DFT results

* rhombohedral ordered Cd0.75Zn0.25Se0.25Te0.75 (space group R3m): LDA average electron effective mass 0.05 m_e
* rhombohedral ordered GeS0.25Se0.25Te0.5 (space group R3m): r2SCAN average electron effective mass 0.25 m_e
* TaMnFeSn (space group F-43m): r2SCAN+SOC (remark: doubtful) average electron effective mass 0.93 m_e
* tetragonal ordered NaCaP0.5As0.5 (space group P4mm): LDA (remark: doubtful) average electron effective mass 0.23 m_e
* trigonal IrRbS2 (space group P-3m1): LDA (VWN) average electron effective mass 0.41 m_e
* orthorhombic Al2Ca2S5 (space group Ima2): r2SCAN average electron effective mass 0.44 m_e
* LuInNb2O8 (space group Cm): TASK average electron effective mass 1.49 m_e
* tetragonal Cd5OSe4 (space group I-4m2): PBEsol (remark: doubtful: the gap is so narrow that the bands may be inverted) average electron effective mass 0.03 m_e
* monoclinic BiLaRb2Se4 (space group P2/m): PBEsol (remark: doubtful) average electron effective mass 0.33 m_e
* monoclinic Na2RbSc3Se6 (space group Cm): TASK (remark: doubtful) average electron effective mass 0.95 m_e
* monoclinic Ag3Cs2H5 (space group C2/m): r2SCAN (remark: doubtful) average electron effective mass 1.00 m_e
* hexagonal BaHIO (space group P6_3mc): r2SCAN+D3(BJ) average electron effective mass 0.37 m_e